Calculated properties

W2Ru5Al (Amm2) by r²SCAN → volume 14.1 Å³ per atom
Au2In2Sb (P-3m1) by r²SCAN+D4 (remark: doubtful) → density of states within about 0.2 eV of the Fermi level 0.362 states/eV per atom